{"formula": "ScMgCo", "sg": "Cmcm", "xc": "r2SCAN", "unscreened plasma energy of free electrons [eV]": 4.17, "least unscreened plasma energy over polarisations [eV]": 3.58, "lowest plasmon [eV]": 12.45, "plasmonic quality −ε1/ε2 at 633 nm": 0.28, "sunlight absorbed by an opaque piece [%]": 39, "daylight through a 10 nm film [%]": 24}
{"formula": "LaSbSe", "sg": "No. 129", "xc": "r2SCAN+rVV10", "states at the Fermi level per eV per atom of its element (La 5d)": 0.026, "states at the Fermi level per eV per atom of its element (La 4f)": 0.013, "states at the Fermi level per eV per atom of its element (Sb 5s)": 0.027, "states at the Fermi level per eV per atom of its element (Sb 5p)": 0.17, "states at the Fermi level per eV per atom of its element (Se 4p)": 0.010}
{"formula": "AuGeP", "sg": "No. 5", "xc": "r2SCAN", "electron density of states mass [m_e]": 0.51, "effective density of conduction states at 300 K [per cm³]": 9.1e+18, "distance to the next conduction band [eV]": 1.25, "hole mass [m_e]": 0.25, "hole density of states mass [m_e]": 1.1, "effective density of valence states at 300 K [per cm³]": 2.8e+19}
{"formula": "Ti2AgTe4", "sg": "No. 2", "xc": "r2SCAN+rVV10", "electrons per atom (filled shells, Ag 4d)": 9.9, "band centre from the Fermi level (filled shells, Ag 4d) [eV]": -4.60, "electrons per atom (filled shells, Ti 3d)": 2.8, "band centre from the Fermi level (filled shells, Ti 3d) [eV]": -2.11, "electrons per atom (filled shells, Te 5s)": 1.8, "band centre from the Fermi level (filled shells, Te 5s) [eV]": -11.42}
{"formula": "KLaSi(CN2)4", "sg": "P21212", "xc": "r2SCAN", "nearest neighbours (C–N) [Å]": 1.18, "nearest neighbours (Si–N) [Å]": 1.71, "nearest neighbours (La–N) [Å]": 2.54, "nearest neighbours (K–N) [Å]": 2.90}
{"formula": "CaInUCl6", "sg": "P-31c", "xc": "r2SCAN+U", "other spins edge below the valence band top [eV]": 1.67, "other spins edge above the conduction band bottom [eV]": 0.28}
{"formula": "Zn9CuPd2", "sg": "No. 2", "xc": "r2SCAN", "elastic constant (C24) [GPa]": 0.7, "elastic constant (C25) [GPa]": 13.8, "elastic constant (C26) [GPa]": -6.8, "elastic constant (C34) [GPa]": 4.7, "elastic constant (C35) [GPa]": -31.5, "elastic constant (C36) [GPa]": 5.0}
{"formula": "Bi4BaO6Cl2", "sg": "No. 139", "xc": "r2SCAN+rVV10", "electrons per atom (filled shells, O 2p)": 5.0, "band centre from the Fermi level (filled shells, O 2p) [eV]": -3.08, "electrons per atom (filled shells, Cl 3p)": 5.5, "band centre from the Fermi level (filled shells, Cl 3p) [eV]": -4.32}